Calculated properties

Ag-Sn compound AgSn$_3$ [#65] by GGA-PBEsol => DOS within ~0.2 eV of E$_F$ 0.411 states/eV per atom, average v$_F$ 9.278 10⁵ m/s
RuNiGe$_2$ (ruthenium nickel germanide) [#123], +3.6% shear strain between [110] and [001] by GGA-PBE => DOS within ~0.2 eV of E$_F$ 0.545 states/eV per atom, average v$_F$ 3.993 10⁵ m/s, strain energy per atom 1.571 meV per atom, shear stress τ 1.093 GPa
beta′-AgZn [#221] by WC => DOS within ~0.2 eV of E$_F$ 0.244 states/eV per atom, average v$_F$ 14.60 10⁵ m/s
Si2CSn [R3m] by r²SCAN => DOS within ~0.2 eV of E$_F$ 0.276 states/eV per atom, average v$_F$ 9.851 10⁵ m/s
Nb$_3$RuCN$_2$ [#107], at 2 GPa by PW91 => DOS within ~0.2 eV of E$_F$ 0.570 states/eV per atom
NiCrO$_3$ (nickel chromium oxide) [#146], on the lattice of FeCrO3 by GGA-PBE => DOS within ~0.2 eV of E$_F$ 0.974 states/eV per atom, largest atomic spin magnetic moment 2.041 μB, near-E$_F$ spin polarization -0.85 %
Fe-Pt-Cu compound Fe$_6$PtCu [#123] by vdW-DF-cx => DOS within ~0.2 eV of E$_F$ 1.177 states/eV per atom, near-E$_F$ spin polarization -28.64 %, largest atomic spin magnetic moment 2.492 μB
Bi$_2$FeAlO$_6$ (bismuth iron aluminum oxide) [#12] by LDA+U => DOS within ~0.2 eV of E$_F$ 0.047 states/eV per atom, near-E$_F$ spin polarization 2.10 %
TaTi3Si4 [Pmmm], -1% uniaxial strain along [001] by GGA-PBEsol => DOS within ~0.2 eV of E$_F$ 0.593 states/eV per atom, strain energy per atom 0.704 meV per atom, uniaxial stress (+ tensile, − compressive) -1.399 GPa
Pt$_2$Ge (platinum germanide) [#194] by GGA-PBEsol => DOS within ~0.2 eV of E$_F$ 0.524 states/eV per atom
hexagonal As2F2SbV [P-6m2], (0001)-plane biaxial strain: -3% by PBE+D3(BJ) => DOS within ~0.2 eV of E$_F$ 0.369 states/eV per atom, strain energy per atom 21.51 meV per atom, direction-averaged in-plane stress σ$_{ip}$ (positive for tension) -7.058 GPa
TaTiN$_2$ (tantalum titanium nitride) [#187] by vdW-DF-cx => DOS within ~0.2 eV of E$_F$ 0.652 states/eV per atom, average v$_F$ 2.523 10⁵ m/s
CaNi5 [P6/mmm] by GGA-PBE => DOS within ~0.2 eV of E$_F$ 1.182 states/eV per atom, near-E$_F$ spin polarization -41.26 %, largest atomic spin magnetic moment 0.477 μB
PdNi$_3$Ge$_4$ (palladium nickel germanide) [#6], -1.5% uniaxial strain along [001] by GGA-PBE => DOS within ~0.2 eV of E$_F$ 0.317 states/eV per atom, strain energy per atom 1.155 meV per atom, uniaxial stress (+ tensile, − compressive) -1.713 GPa
TiWN$_2$ (titanium tungsten nitride) [#187] by BLYP+SOC => DOS within ~0.2 eV of E$_F$ 0.242 states/eV per atom, average v$_F$ 2.207 10⁵ m/s
CuRhAs (copper rhodium arsenide) [#189] by r²SCAN => DOS within ~0.2 eV of E$_F$ 0.405 states/eV per atom